- ordered Si$_{0.5}$Sn$_{0.5}$ (P-6m2, no. 187): PBE ρ$_{calc}$ 4.380 g/cm3, ⟨d$_{NN}$⟩ 2.503 angstrom, a 4.270 angstrom, cell length c 7.049 angstrom, average distance from the Sn site to its 4 nearest neighbors 2.685 angstrom
- Cd (R-3m, no. 166): r2SCAN+D3(BJ) density of states within about 0.2 eV of the Fermi energy 0.330 states/eV per atom
- S$_{2}$SeZn$_{3}$ (Cc, no. 9): LDA volume per atom 20 Å3/atom
- zinc blende GaSb: r2SCAN calculated Vickers hardness (empirical relation) 4.812 GPa, aggregate compressional wave velocity V$_{P}$ 4.144 km s⁻¹, transverse sound velocity v$_{t}$ of the polycrystalline aggregate 2.406 km s⁻¹, θ$_{D}$ from the mean sound velocity 259.1 K; vs lab value: Knoop hardness 450 kgf/mm² (25 g load, orientation-dependent), longitudinal speed of sound 4.26 km/s (298 K), transverse speed of sound 2.52 km/s, Debye temperature 265 K (bulk value)